{"formula": "Ba₂O₂S₂Si", "sg": "P2₁/m", "xc": "PBEsol", "formation energy [eV/atom]": -2.38}
{"formula": "(010)-oriented BaF₄Mn surface", "sg": "Cmc2₁", "case": "15.1 Å film", "xc": "r2SCAN+rVV10", "remark": "not the ground state", "ionization potential [eV]": 4.25}
{"formula": "Co₆V₇", "sg": "R3̄m", "xc": "HSE06", "density of states within about 0.4 eV of the Fermi level [states/eV per atom]": 0.710}
{"formula": "CuGeP₂", "sg": "I4̄2d", "xc": "PET-OMAD-S (machine-learned potential)", "formation energy [eV/atom]": -0.05}
{"formula": "Cd₄S₅Se₃Sn₂", "sg": "Pm", "xc": "r2SCANh", "calculated band gap [eV]": 2.44}
{"formula": "(001)-oriented Nb₈Ta₃ surface", "sg": "C2/m", "case": "6.2 Å film", "xc": "rev-vdW-DF2", "work function [eV]": 4.07}
{"formula": "HfS₂SnTe₂", "sg": "P3̄m1", "case": "neutral antisite tin on the tellurium sublattice (SnTe), 24-atom cell, from the pure elements", "xc": "rVV10", "formation energy [eV]": 1.89}
{"formula": "(110)-oriented N₂NaTa surface", "sg": "I4̄2d", "case": "3.8 Å film", "xc": "LDA", "remark": "doubtful: it includes the strain energy of another functional's geometry", "surface energy [J/m2]": 2.02}
{"formula": "AlCsH₂", "sg": "Cmcm", "xc": "r²SCAN", "volume [Å³/atom]": 23.9}
{"formula": "LaPbPd", "sg": "P6̄2m", "xc": "r2SCAN+rVV10", "volume [Å³/atom]": 24.6}
{"formula": "CuGaHg₂Se₄", "sg": "I4̄2m", "xc": "HSE06", "calculated widest gap near the Fermi level [eV]": 0.483, "calculated gap between filled and empty levels [eV]": 0.483}
{"formula": "CaMnAsH", "sg": "P4/nmm", "xc": "PBEsol", "density of states within about 0.2 eV of the Fermi level [states/eV per atom]": 0.369, "spin polarisation near the Fermi level [%]": -28.43, "shear modulus (Hill average) [GPa]": 50.32, "Young's modulus (Hill average) [GPa]": 122.8, "elastic constant C11 [GPa]": 147.6, "elastic constant C12 [GPa]": 63.41}